Calculated properties

Calculations on a Zn atom (bonded to 4 O; 3.94 Å from the defect) at interstitial H (charge -1; as H on metal; nearest metals Zn at 1.6 Å, Zn at 1.9 Å, In at 2.2 Å, Zn at 3.0 Å and Zn at 3.1 Å) in amorphous In-Zn-O with In:Zn = 1:3 with DFT-r2SCAN (remark: not checked against measurements; a learned potential made the glass; usually not the lowest form at this charge; without the cell's charged background, about 0.2 eV higher per unit of positive charge; with the core hole its sign may differ) yield an initial-state Zn 1s core-level shift (CLS) from the mean Zn binding energy in the defect-free film of 0.00 eV and an initial-state zinc 1s core-electron binding energy minus that of the same atom without the defect of 0.03 eV.

Calculations on a Zn atom (bonded to 4 O; 1.72 Å from the defect) at an O vacancy (charge +2; the missing O was bonded to 2 In and 2 Zn; nearest metals Zn at 1.7 Å, In at 2.2 Å, In at 2.3 Å, Zn at 2.9 Å and Zn at 3.2 Å) in amorphous In-Zn-O with In:Zn = 1:2 with DFT-r2SCAN (remark: not checked against measurements; a learned potential made the glass; without the cell's charged background, about 0.2 eV higher per unit of positive charge; with the core hole its sign may differ) yield an initial-state Zn 1s core-level shift (CLS) from the mean Zn binding energy in the defect-free film of 0.24 eV and an initial-state zinc 1s core-electron binding energy minus that of the same atom without the defect of -0.06 eV.

Calculations on a Zn atom (bonded to 4 O; 3.83 Å from the defect) at interstitial H (charge +1; as a hydroxyl; nearest metals Zn at 2.3 Å, Zn at 2.3 Å, Zn at 2.6 Å, Zn at 2.6 Å and Zn at 2.7 Å) in amorphous In-Zn-O with In:Zn = 1:5 with DFT-r2SCAN (remark: not checked against measurements; a learned potential made the glass; without the cell's charged background, about 0.2 eV higher per unit of positive charge; with the core hole its sign may differ) yield an initial-state Zn 1s core-level shift (CLS) from the mean Zn binding energy in the defect-free film of -0.32 eV and an initial-state zinc 1s core-electron binding energy minus that of the same atom without the defect of -0.12 eV.